DFT results

Calculations on SrCuBi (P63/mmc) with r2SCAN yield a width of the middle 80% of the filled Cu d states of 1.38 eV.